{"formula": "rubidium bismuth copper fluoride Rb2BiCu3F12", "sg": "R-3m, No. 166", "xc": "DFT-HSE06", "theoretical Eg [eV]": 0.00}
{"formula": "LaAs3O9", "sg": "C222_1, No. 20", "xc": "DFT-HSE06", "theoretical Eg [eV]": 5.23}
{"formula": "ordered K0.5Na0.5O3", "sg": "P-1, No. 2", "xc": "DFT-HSE06", "theoretical Eg [eV]": 1.38}
{"formula": "KHg2CoO4", "sg": "I222", "xc": "DFT-HSE06", "theoretical Eg [eV]": 2.22}